Computed values

Formula	System	Theory	Maximum force opposing ejection of the S atom [eV/Å]	S height change z − z$_0$ at the peak restoring force [Å]	Trajectory angle to the surface normal upon detachment of the sulfur [°]	in-plane kinetic energy of S on leaving the surface [eV]	Slab kinetic energy as the S atom clears the surface [eV]	Δr$_{max}$ of the slab atoms as the ejected S comes clear [Å]
initially bare Ru(0001), then modified (added S: 1.3 per nm²)	recoil ejection of S from the surface, kick along the outward normal to the S atom, which has 3 S-Ru bonds to the surface and is outermost, 0.76 nm² cell at 0 K, one trajectory after a recoil of 6.482 eV	r2SCAN molecular dynamics	4.08	0.79	3	0.00	0.17	0.22